Simulation summary

Crystal  Space group  Case  Theory  Remark  Volume per atom [Å^3/atom]
InHCl  I4/mmm  -  WC  -  24
BaCaIrAgN  Imma  -1% equibiaxial strain in (001)  BEEF-vdW  -  23
MoWB  Cmcm  -  hybrid DFT (HSE06)  -  12
Ga$_4$Sn  C2/m  -  PET-OMat-S (machine-learned potential)  doubtful: it relaxed to a cell whose proportions differ from the given one's by over 8%  22
ZrIr$_2$Zn  Fm$\bar{3}$m  -  DFT-PBEsol  -  15
barium hexafluorostannate (BaSnF6)  R-3m  +2% [11-20] uniaxial strain  r2SCAN+SOC  -  15
ScAlB$_4$  Pmmm  -  OFR2  -  9
CdZn$_3$Se$_2$STe  Cm  -  vdW-DF3-opt1  -  24